Calculated properties

Task: estimate the HISS result for V_O + F near the interface of a-HfO2 on a-In2O3 (2.0 Å into the amorphous HfO2 from interface 1) (remark: one site in one model; shallow levels aren't counted).
Answer: lowest-formation-energy charge state across the whole amorphous In2O3 band gap 1 e